A Hg substitutional on Zn in ZnIr₄La₂Ge₃ (P4̄m2, no. 115) (1 in 4) was studied in DFT-r2SCAN, where its density of states within about 0.4 eV of the Fermi level equals 0.504 states/eV per atom. Within DFT-r2SCAN, a neutral Ni vacancy (13-fold site) in Zn₂Ni₆Ge (P6̄2m, no. 189) (27-atom cell) is found to have a density of states within about 0.4 eV of the Fermi level of 0.819 states/eV per atom. Within AM05, RuW₅Ta₆ (Immm, no. 71) is found to have a density of states within about 0.4 eV of the Fermi level of 0.564 states/eV per atom. Within DFT-r2SCAN, a neutral C vacancy (site 8 of 9) in Ge5Si2C9 (Pm) (32-atom cell) is found to have a density of states within about 0.4 eV of the Fermi level of 0.181 states/eV per atom. Within r²SCAN+rVV10, a neutral Al-on-Ti antisite defect (site 1 of 2) in Ti₃Al₄C₆ (R3̄m, no. 166) (52-atom cell) is found to have a density of states within about 0.4 eV of the Fermi level of 0.167 states/eV per atom. A Cd substitutional on Mg in AgAu₉Mg₂ (P4/mmm, no. 123) (1 in 4) was studied in DFT-HSE06, where its density of states within about 0.4 eV of the Fermi level equals 0.238 states/eV per atom. A Li substitutional on Ga in GaNb₄C₂P (P6̄m2, no. 187) (1 in 4) was studied in HISS, where its density of states within about 0.4 eV of the Fermi level equals 0.271 states/eV per atom. A neutral Sb vacancy in Y₄SbBi₃ (P2/c, no. 13) (32-atom cell) was studied in DFT-PBEsol (remark: doubtful: the average over energy may be far from the value at the Fermi level itself, and can even change the other way), where its density of states within about 0.4 eV of the Fermi level equals 0.265 states/eV per atom. Within MS-B86bl, NiCa₆As₂ (P6̄2m, no. 189) is found to have a density of states within about 0.4 eV of the Fermi level of 0.513 states/eV per atom. K substituting for La (site 3 of 3) in BaLa5Sb6 (C2/m) (1 in 15) was studied in DFT-r2SCAN, where its density of states within about 0.4 eV of the Fermi level equals 0.625 states/eV per atom. La4Cu3Bi8 (P-4m2) was studied in DFT (LDA), where its density of states within about 0.4 eV of the Fermi level equals 0.384 states/eV per atom. A neutral Y-on-In antisite defect in InScY₂O (P4/mmm, no. 123) (30-atom cell) was studied in MS0, where its density of states within about 0.4 eV of the Fermi level equals 0.741 states/eV per atom. Cu₂AgInCo (Cmcm, no. 63) was studied in WC, where its density of states within about 0.4 eV of the Fermi level equals 0.692 states/eV per atom, its spin polarisation near the Fermi level equals -51.52 % and its largest spin moment on one atom equals 1.526 μB. A Nb substitutional on Hf in TaTiHf₂N (P4/mmm, no. 123) (1 in 12) was studied in DFT-HSE06, where its density of states within about 0.4 eV of the Fermi level equals 0.470 states/eV per atom. Within HSE06+D3(BJ), Sb substituting for Te in 1T-HfTe2 (P-3m1) (1 in 18) is found to have a density of states within about 0.4 eV of the Fermi level of 0.173 states/eV per atom. Ir3Zn (I4/mmm) was studied in DFT-HSE06, where its density of states within about 0.4 eV of the Fermi level equals 0.427 states/eV per atom. A neutral Ga-on-Se antisite defect (site 2 of 2) in GaY₄TeSe₂ (P2/m, no. 10) (32-atom cell) was studied in r²SCAN+SOC, where its density of states within about 0.4 eV of the Fermi level equals 0.346 states/eV per atom. Within DFT (LDA), ZnCuAgY₃Mg₃ (P6̄, no. 174) is found to have a density of states within about 0.4 eV of the Fermi level of 0.865 states/eV per atom. An As substitutional on Ge (5-fold site) in Pd₄La₃Ge₄ (C2/m, no. 12) (1 in 12) was studied in DFT-r2SCAN, where its density of states within about 0.4 eV of the Fermi level equals 0.608 states/eV per atom. Within optB88-vdW, a neutral In-on-Rh antisite defect in In₃RhCa₂ (R3̄m, no. 166) (24-atom cell) is found to have a density of states within about 0.4 eV of the Fermi level of 0.504 states/eV per atom. Ba substituting for La in LaRh3Ga2 (P6/mmm) (1 in 6) was studied in GAM, where its density of states within about 0.4 eV of the Fermi level equals 0.571 states/eV per atom. IrGe₄ (P3₁21, no. 152) was studied in BLYP, where its density of states within about 0.4 eV of the Fermi level equals 0.245 states/eV per atom. Within vdW-DF, F substituting for O in CuRh2O4 (Fd-3m) (1 in 16) (remark: doubtful: the cells may differ in a second way, such as a distortion that only some of them made, so their differences needn't come from the stated change) is found to have a density of states within about 0.4 eV of the Fermi level of 0.750 states/eV per atom and a spin polarisation near the Fermi level of -9.49 %. Within DFT-HSE06, VGe2 (I4/mmm) is found to have a density of states within about 0.4 eV of the Fermi level of 0.343 states/eV per atom. ZnHf₂C (P2₁/m, no. 11) was studied in DFT-HSE06, where its density of states within about 0.4 eV of the Fermi level equals 0.323 states/eV per atom. Within PBEsol+SOC, Al₄NiPtRu₂ (P4/mmm, no. 123) is found to have a density of states within about 0.4 eV of the Fermi level of 0.336 states/eV per atom. Within DFT-PBEsol, an In substitutional on Mo in γ-MoC (P6̄m2, no. 187) (1 in 18) is found to have a density of states within about 0.4 eV of the Fermi level of 0.294 states/eV per atom. A Ge substitutional on Al in A15 AlV₃ (25% Ge) was studied in r²SCAN+rVV10, where its density of states within about 0.4 eV of the Fermi level equals 1.200 states/eV per atom, its spin polarisation near the Fermi level equals -16.03 %, its net spin moment of the cell equals 5.946 μB and its largest spin moment on one atom equals 0.387 μB. Within DFT-r2SCAN, PbSnIn₂Au₈Sb₄ (Cmmm, no. 65) is found to have a density of states within about 0.4 eV of the Fermi level of 0.415 states/eV per atom and an energy of mixing from Au4InSnSb2 and Au4InPbSb2 in the I4/mmm structure of -1.837 meV/atom. A Ta substitutional on Zr (site 3 of 3) in NbZrCN (P3m1, no. 156) (1 in 12) was studied in DFT-r2SCAN, where its density of states within about 0.4 eV of the Fermi level equals 0.276 states/eV per atom. Within LAK, Mg2NiCu (Fm-3m) is found to have a density of states within about 0.4 eV of the Fermi level of 0.443 states/eV per atom. A Sn substitutional on Si in Pd₂CaGeSi (I4mm, no. 107) (1 in 5) was studied in DFT-HSE06, where its density of states within about 0.4 eV of the Fermi level equals 0.362 states/eV per atom.